Simulation summary

| Crystal | Case | Theory | Remark | Reaction energy without zero-point or thermal corrections [eV] | Reaction Gibbs energy at 200 °C with all gaseous species at partial pressures of 1 bar [eV] | Reaction Gibbs energy at 300 °C with all gaseous species at partial pressures of 1 bar [eV] | Reaction Gibbs energy at 400 °C with all gaseous species at partial pressures of 1 bar [eV] |
|---|---|---|---|---|---|---|---|
| reaction MoO2(acac)2(g) + 2 Si2H6(g) → Mo(s) + 2 CH3C(O)CHCCH2(g) + 4 SiO(g) + 7 H2(g) | acac: acetylacetonate | optB88-vdW//rev-vdW-DF2 | this method missed its lab check, putting depositions too far uphill | 9.31 | 1.87 | 0.49 | -0.88 |
| reaction Ni(CH2CHCH2)Cp(g) + 3/2 Si2H6(g) → NiSi2(s) + CpH(g) + SiH3CH2CHCH2(g) + 5/2 H2(g) | - | optB88-vdW//rev-vdW-DF2 | this method missed its lab check, putting depositions too far uphill | -2.13 | -3.18 | -3.39 | -3.60 |